First-principles data

When triclinic Cs2SeSO5 [P1] is calculated with DFT (r2SCAN), the ε∞ (isotropic average) is 2.409 and the direction-averaged n(0) is 1.552.